{"formula": "rubidium germanium chloride", "sg": "R-3", "xc": "PBEsol", "formation energy [eV per atom]": -1.3}
{"formula": "ordered InGaTe1.5Se1.5", "sg": "Cm", "case": "on the lattice of In2Ga2Te3S3", "xc": "HSE06+D3(BJ)", "calculated smallest direct gap [eV]": 1.084}
{"formula": "Li3NbS2Se2", "sg": "Cmm2", "xc": "PBEsol", "remark": "doubtful", "hole mass (harmonic mean over directions) [m_e]": 1.767}
{"formula": "HfSn2Se6", "sg": "R-3", "case": "+2% biaxial strain in the (0001) plane, other dimensions held", "xc": "mBEEF", "calculated smallest direct gap [eV]": 0.814}
{"formula": "CaCd", "sg": "Fd-3m", "xc": "PBEsol", "density of states within about 0.2 eV of the Fermi level [states/eV per atom]": 0.166, "mean Fermi velocity [10⁵ m/s]": 5.015, "energy relative to the Pnma structure [meV/atom]": 55.43}
{"formula": "U3RuRh2Sn3", "sg": "P-6", "case": "+1% biaxial strain in the (0001) plane", "xc": "r2SCAN", "remark": "doubtful", "density of states within about 0.2 eV of the Fermi level [states/eV per atom]": 0.872, "spin polarisation near the Fermi level [%]": 57.15, "largest spin moment on one atom [μB]": 2.127, "energy relative to the unstrained cell [meV/atom]": 1.926, "mean in-plane stress, positive in tension [GPa]": 1.573}
{"formula": "RuCo2Ni2Si10", "sg": "R3m", "xc": "SevenNet-l3i5 (machine-learned potential)", "lowest optical phonon at the zone centre (negative if imaginary) [cm⁻¹]": 50.61}
{"formula": "NbCo6Ni5", "sg": "Cmmm", "xc": "r2SCAN", "remark": "doubtful", "volume [Å³ per atom]": 11}
{"formula": "stibnite-type bismuth(III) sulfide", "case": "at 6 GPa", "xc": "HSE06+D3(BJ)", "calculated smallest direct gap [eV]": 1.662, "expt.": "Bi2S3 (Pnma): smallest direct gap 1.7 eV (electrodeposited film)"}
{"formula": "Na2TlAsO4", "sg": "I-42m", "xc": "r2SCAN", "hole mass (harmonic mean over directions) [m_e]": 1.254}
{"formula": "Cs2ScI5", "sg": "P4/mmm", "case": "+0.75% uniaxial strain along [001]", "xc": "PET-OMat-S (machine-learned potential)", "volume [Å³ per atom]": 53}
{"formula": "carbon diselenide", "sg": "P4_2/mnm", "case": "at 3 GPa", "xc": "LDA", "volume [Å³ per atom]": 22}